DFT results

At the RPBE level, an ordered alloy with As substituting for 1 of 16 Mo atoms in molybdenum (Im-3m) (Mo15As cell in Pm-3m, no net charge) shows an average lattice parameter a referred to the host unit cell of 3.171 Å.